Calculated properties

According to r2SCAN+SOC, nitrogen at the carbon position (N_{C}) (site 3 of 6) in Sn₃Si₅C₆Ge₂ (No. 160) (16.7% N) has a density of states within about 0.4 eV of the Fermi level of 0.202 states/eV per atom.
At the optB88-vdW level, a neutral vacancy on the sulfur sublattice (V_{S}) (site 7 of 7) in Nb₃MoS₇Se (No. 160) (36-atom cell) shows a density of states within about 0.4 eV of the Fermi level of 0.511 states/eV per atom.